First-principles data

## BaCaO2 (P4/mmm)
PBEsol results
remark: doubtful: two programs disagree under PBEsol
energy of mixing from BaO and CaO in the Fm-3m structure: 202.1 meV/atom